According to DFT-r2SCAN, a Cl_Se center (site 1 of 3) in trigonal CdHgSeTe (space group P3m1, no. 156) (1 out of 9) (remark: doubtful: the moment doesn't fit the electron count, so bands are partly filled on this k-mesh) has a net spin moment of the cell of 0.555 μB and a largest spin moment on one atom of 0.045 μB.
According to DFT-PBEsol, a P_O center (site 2 of 2) in rhombohedral Li2MnTeO6 (space group R3, no. 146) (8.33% P doping) has a net spin moment of the cell of 5.064 μB and a largest spin moment on one atom of 2.446 μB.
According to DFT-r2SCAN, a V_Rb⁰ center in ferroelectric RbH2PO4 (space group Fdd2, no. 43) (32 atoms/cell) has a net spin moment of the cell of 1 μB and a largest spin moment on one atom of 0.208 μB.
According to r2SCAN+D3(BJ)-ATM, a Zr_i⁰ center in trigonal Na2ZrF6 (space group P-31m, no. 162) (27 atoms/cell) has a net spin moment of the cell of 2 μB and a largest spin moment on one atom of 0.578 μB.
At the DFT-PBEsol level, a Zn_Cu center in tetragonal BeCu2I4 (space group I-42m, no. 121) (1 out of 10) shows a net spin moment of the cell of 0.998 μB and a largest spin moment on one atom of 0.360 μB.
At the DFT (LDA) level, a H_i⁰ center in monoclinic BaZrSiO5 (space group C2/c, no. 15) (32 atoms/cell) shows a net spin moment of the cell of 1 μB.
At the DFT-PBEsol level, an O_F center (6-fold site) in orthorhombic CsNa2F3 (space group Immm, no. 71) (1 out of 15) shows a net spin moment of the cell of 1 μB and a largest spin moment on one atom of 0.878 μB.
According to HSEsol, a Cr_Mo center in trigonal MoN (space group P3m1, no. 156) (1 out of 18) has a net spin moment of the cell of 3.658 μB and a largest spin moment on one atom of 3.083 μB.